Calculated properties

Calculations on orthorhombic scandium niobate (ScNbO4) (space group Cmmm) (biaxial ε∥ = -2.4%, (010) plane) with MACE-MPA-0 (machine-learned potential) yield an energy relative to the unstrained cell of 24.26 meV/atom and a mean in-plane stress, positive in tension of -13.83 GPa.
Calculations on monoclinic ScAlGa2N4 (scandium aluminum gallium nitride) (space group Pm) (+1.8% shear, axes [001] and [100]) with PET-OMat-S (machine-learned potential) yield an energy relative to the unstrained cell of 1.041 meV/atom and a shear stress of 1.482 GPa.
With GFN1-xTB (tight binding), we obtain for Pb4SSe3 (space group P4/mmm) (-4.5% uniaxial strain along [001], other dimensions held) an energy relative to the unstrained cell of 53.36 meV/atom and a uniaxial stress, positive in tension of -16.20 GPa.
Calculations on cubic BTO (biaxial ε∥ = +1%, (001) plane) with rigid-ion Morse (force field) yield an energy relative to the unstrained cell of 1.611 meV/atom and a mean in-plane stress, positive in tension of 1.986 GPa.
With PBE, we obtain for tetragonal Cu2PbGeSe4 (space group I-4) (-4.5% equibiaxial strain in (001), other strain components zero) an energy relative to the unstrained cell of 38.32 meV/atom and a mean in-plane stress, positive in tension of -5.644 GPa.
With SevenNet-0 (machine-learned potential), we obtain for orthorhombic Hf3CoNiSi3 (hafnium cobalt nickel silicide) (space group Amm2) (biaxial ε∥ = +0.8%, (001) plane) an energy relative to the unstrained cell of 0.900 meV/atom and a mean in-plane stress, positive in tension of 1.190 GPa.
With SevenNet-0 (machine-learned potential), we obtain for A15 Ti3Sb (-2.4% strain along [001], no Poisson relaxation) an energy relative to the unstrained cell of 5.689 meV/atom and a uniaxial stress, positive in tension of -4.309 GPa.
With PET-MAD-S 1.6 (machine-learned potential), we obtain for orthorhombic ordered AlP0.25As0.75 (space group Pmm2) (+3% equibiaxial strain in (001), other strain components zero) an energy relative to the unstrained cell of 18.90 meV/atom and a mean in-plane stress, positive in tension of 4.279 GPa.